DFT results

CaPb5 in Cmmm by r²SCAN -> shear elastic modulus 15 GPa, Young's modulus 40 GPa
Tb<sub>3</sub>Al in Pm-3m, cubic by r²SCAN -> shear elastic modulus 35 GPa, Young's modulus 86 GPa
Ga<sub>3</sub>Al<sub>7</sub>Se<sub>15</sub> in Cc, monoclinic by r²SCAN -> shear elastic modulus 23 GPa, Young's modulus 57 GPa
HoOs<sub>3</sub>IrP<sub>12</sub> in R-3, rhombohedral by r²SCAN -> shear elastic modulus 130 GPa, Young's modulus 318 GPa
SnGeSe<sub>2</sub> in R3m, rhombohedral by r²SCAN -> shear elastic modulus 13 GPa, Young's modulus 33 GPa
LiBeN in P4/nmm by r²SCAN+rVV10 -> shear elastic modulus 92 GPa, Young's modulus 224 GPa
Tm<sub>3</sub>Ni<sub>2</sub>TaO<sub>9</sub> in P2<sub>1</sub>/c, monoclinic by r²SCAN+U -> shear elastic modulus 88 GPa, Young's modulus 227 GPa
Be5SiAs2Se4 in P-4m2 by r²SCAN+rVV10 -> shear elastic modulus 59 GPa, Young's modulus 143 GPa
Sc<sub>2</sub>Ti<sub>2</sub>O<sub>7</sub> in Fd-3m, cubic by r²SCAN -> shear elastic modulus 107 GPa, Young's modulus 275 GPa
LiYMgWN4 in I-4 by r²SCAN -> shear elastic modulus 35 GPa, Young's modulus 92 GPa
GdBiCr<sub>2</sub>O<sub>6</sub> in Pmc2<sub>1</sub>, orthorhombic by r²SCAN -> shear elastic modulus 94 GPa, Young's modulus 243 GPa
Li<sub>3</sub>Ga<sub>3</sub>Ge in P-4m2, tetragonal by r²SCAN -> shear elastic modulus 44 GPa, Young's modulus 102 GPa
CoAsTe in Pbca, orthorhombic by r²SCAN+rVV10 -> shear elastic modulus 91 GPa, Young's modulus 218 GPa
Pd4Cu3H3 in I4mm by r²SCAN+rVV10 -> shear elastic modulus 46 GPa, Young's modulus 126 GPa
ZnTe in F-43m, cubic by r²SCAN+rVV10 -> shear elastic modulus 25 GPa, Young's modulus 65 GPa; vs measured: shear modulus 23.5 GPa, Young's modulus 61.1 GPa
Sc<sub>3</sub>Ni<sub>2</sub>Si<sub>7</sub> in Cmmm, orthorhombic by PBEsol -> shear elastic modulus 66 GPa, Young's modulus 168 GPa
PdCu<sub>3</sub>Al<sub>8</sub> in Pm-3m, cubic by r²SCAN -> shear elastic modulus 56 GPa, Young's modulus 145 GPa
CsK2P in P63mc by r²SCAN+rVV10 -> shear elastic modulus 6 GPa, Young's modulus 15 GPa
InAl<sub>11</sub>O<sub>17</sub> in P6<sub>3</sub>/mmc, hexagonal by r²SCAN -> shear elastic modulus 84 GPa, Young's modulus 217 GPa
Ir<sub>3</sub>Ge<sub>7</sub> in Im-3m, cubic by r²SCAN -> shear elastic modulus 100 GPa, Young's modulus 249 GPa
Li2Te in P63/mmc by r²SCAN+D4 -> shear elastic modulus 19 GPa, Young's modulus 46 GPa
Zr<sub>4</sub>SeS<sub>3</sub> in P-6m2, hexagonal by r²SCAN -> shear elastic modulus 89 GPa, Young's modulus 220 GPa
SnGeTe<sub>2</sub> in Cm, monoclinic by r²SCAN+rVV10 -> shear elastic modulus 25 GPa, Young's modulus 60 GPa
Tl<sub>2</sub>ReO<sub>3</sub>F<sub>3</sub> in P3m1, trigonal by r²SCAN+rVV10 -> shear elastic modulus 14 GPa, Young's modulus 39 GPa
YCuO<sub>2</sub> in P2/c, monoclinic by r²SCAN -> shear elastic modulus 47 GPa, Young's modulus 125 GPa
MgGa2As2Se4 in R-3m by r²SCAN+rVV10 -> shear elastic modulus 21 GPa, Young's modulus 53 GPa
BaMn<sub>2</sub>VO<sub>4</sub>(AsO<sub>4</sub>) in R3, rhombohedral by r²SCAN+U -> shear elastic modulus 38 GPa, Young's modulus 95 GPa
LuSc<sub>2</sub>N<sub>2</sub> in P-3m1, trigonal by r²SCAN+D4 -> shear elastic modulus 79 GPa, Young's modulus 197 GPa
TlGeS in P-3m1, trigonal by r²SCAN+rVV10 -> shear elastic modulus 16 GPa, Young's modulus 41 GPa
Rb<sub>2</sub>ZnGeTe<sub>4</sub> in C2/c, monoclinic by r²SCAN+rVV10 -> shear elastic modulus 7 GPa, Young's modulus 19 GPa
Zr<sub>6</sub>InSb in Pm-3, cubic by r²SCAN -> shear elastic modulus 48 GPa, Young's modulus 124 GPa
PbSnS3 in Pnma by r²SCAN+rVV10 -> shear elastic modulus 23 GPa, Young's modulus 57 GPa